- O3RaSn in P6_3/mmc, No. 194: r2SCAN compression modulus 114 GPa